ZnSnSe3 in R-3 was studied in TASK, where its calculated E<sub>gap</sub> equals 1.36 eV.